{"compound": "Ag1 Al2 Mn1", "space_group": "P4/mmm, No. 123", "method": "LDA", "net moment [μB per atom]": 0.5}
{"compound": "Cu4 Ga3 In1 O8", "space_group": "P-3m1, No. 164", "method": "GGA-PBEsol", "remark": "doubtful", "hole mass (harmonic mean over directions) [m_e]": 3.166}
{"compound": "Si6 Ta2 Zr1", "space_group": "C222, No. 21", "method": "optB86b-vdW", "remark": "doubtful: it includes the strain energy of another functional's geometry", "energy of formation [eV per atom]": -0.5}
{"compound": "4H-ZnS", "space_group": "P63mc", "system": "+0.8% biaxial strain in the (10-10) plane", "method": "PBE+D4", "hole mass (harmonic mean over directions) [m_e]": 0.429, "observed": "unstrained ZnS (phase not stated): hole mass = 0.58 m_e (300 K, zincblende and wurtzite not distinguished)"}
{"compound": "GaAl5As6", "space_group": "Pmm2", "system": "-1% uniaxial strain along [010]", "method": "GFN1-xTB (tight binding)", "volume [Å³ per atom]": 22}
{"compound": "Ba1 Ca1 Nb2 O6", "space_group": "P4/mmm, No. 123", "system": "-2% (001) biaxial strain", "method": "GGA-PBEsol", "density of states within about 0.2 eV of the Fermi level [states/eV per atom]": 0.243, "energy relative to the unstrained cell [meV/atom]": 13.78, "mean in-plane stress, positive in tension [GPa]": -8.862}
{"compound": "S4 Si1 Sn1", "space_group": "P2, No. 3", "method": "MACE-MPA-0 (machine-learned potential)", "volume [Å³ per atom]": 26}
{"compound": "La2ScFeO6", "space_group": "P-6m2", "system": "on the lattice of La2ScAlO6", "method": "GGA-PBE", "net moment [μB per atom]": 0.4}
{"compound": "S2 Ta1", "system": "2D slab, ε_biax = +2% in plane", "method": "LDA", "density of states within about 0.2 eV of the Fermi level [states/eV per atom]": 0.806}
{"compound": "Ag4 Mg1 Sn1", "space_group": "F-43m, No. 216", "method": "GGA-PBEsol", "remark": "doubtful: it includes the strain energy of another functional's geometry", "energy of formation [eV per atom]": 0.0}
{"compound": "Mn1 O4 V1", "space_group": "Cmmm, No. 65", "system": "+1% (001) biaxial strain", "method": "GGA-PBE", "volume [Å³ per atom]": 10}
{"compound": "bcc Sn", "space_group": "Im-3m", "method": "rev-vdW-DF2", "remark": "doubtful", "energy relative to the Pm-3m structure [meV/atom]": 16.89}
{"compound": "Cd1 Mg1 O4 Pb2", "space_group": "I4mm, No. 107", "method": "r²SCAN+rVV10", "mean electron mass [electron masses]": 0.38}
{"compound": "Sb1 Se4 V1", "system": "2D slab, uniaxial ΔL/L_0 = -1.6% along the in-plane direction orthogonal to a shortest lattice vector", "method": "GGA-PBEsol", "transverse strain in the plane [%]": 1.288}
{"compound": "N3 Nb1 Ta1 Ti1", "space_group": "Imm2, No. 44", "system": "uniaxial ε_[010] = +1%, ε_⊥ = 0", "method": "r²SCAN", "mean distance to the nearest neighbour [Å]": 2.144, "shortest distance from Ti to its first shell of neighbours [Å]": 2.079, "longest distance from Ti to its first shell of neighbours [Å]": 2.201}
{"compound": "Cd6 S2 Se3 Te1", "space_group": "P3m1, No. 156", "method": "LDA", "remark": "without LO-TO splitting", "top optical phonon [cm⁻¹]": 289}
{"compound": "Ga1 Li1 O2", "space_group": "P4/mmm, No. 123", "system": "uniaxial ε_[001] = +1.6%, ε_⊥ = 0", "method": "SevenNet-l3i5+D3(BJ) (machine-learned potential)", "remark": "without LO-TO splitting", "top optical phonon [cm⁻¹]": 593}
{"compound": "S1 Se1 Zn2", "space_group": "P3m1, No. 156", "system": "-1% (0001) biaxial strain", "method": "LDA", "remark": "without LO-TO splitting", "top optical phonon [cm⁻¹]": 326}
{"compound": "Ge1 Ni1", "space_group": "P63/mmc, No. 194", "method": "GGA-PBEsol", "computed band gap [eV]": 0.0}
{"compound": "Ni1 Pd3", "space_group": "Pm-3m, No. 221", "method": "GGA-PBE", "elastic constant C12 [GPa]": 146.7, "elastic constant C44 [GPa]": 79.33, "largest spin moment on one atom [μB]": 0.818, "Poisson's ratio (Hill average)": 0.350, "longitudinal speed of sound in a polycrystal [km/s]": 4.729, "transverse speed of sound in a polycrystal [km/s]": 2.272}
{"compound": "Ca1 Zn2", "space_group": "P6/mmm, No. 191", "method": "r²SCAN", "volume [Å³ per atom]": 22}
{"compound": "MoReS3Se", "space_group": "P3m1", "method": "r²SCAN+rVV10", "remark": "doubtful: it includes the strain energy of another functional's geometry", "energy of formation [eV per atom]": -0.6}
{"compound": "PtCu5Al2", "space_group": "R-3m", "system": "at 4 GPa", "method": "r²SCAN", "change in volume [%]": -2.243}
{"compound": "SnSiO4", "space_group": "P2", "system": "-2% biaxial strain in the (001) plane", "method": "SevenNet-0 (machine-learned potential)", "energy relative to the unstrained cell [meV/atom]": 1.788, "mean in-plane stress, positive in tension [GPa]": -0.909}